With SevenNet-0 (machine-learned potential), we obtain for Pt₅IrGe₂Si (#38) (remark: doubtful: it relaxed to a cell whose proportions differ from the given one's by over 8%) a shear modulus (Hill average) of 17.83 GPa, a Young's modulus (Hill average) of 51.65 GPa, a Poisson's ratio (Hill average) of 0.448, a longitudinal speed of sound in a polycrystal of 3.476 km/s, a transverse speed of sound in a polycrystal of 1.064 km/s and an elastic Debye temperature of 144.1 K.